Simulation summary

| Compound | Space group | System | Method | Result |
|---|---|---|---|---|
| Ca₂HgO₂I₂ | C2/m | - | r2SCAN | median photon energy of the optical transitions 6.620 eV |
| ScGa₂InN₄ | Pmm2 | - | MVS | median photon energy of the optical transitions 6.798 eV |
| Fr₂TeCl₆ | Fm-3m | (110) in-plane biaxial strain of +2.4% | PBEsol | median photon energy of the optical transitions 6.466 eV; strain energy 1.856 meV atom⁻¹; avg. in-plane stress (+ = tension) 0.452 GPa |
| cubic KNbO₃ | - | +0.5% [001] uniaxial strain | HSE06+BSE | median photon energy of the optical transitions 5.239 eV |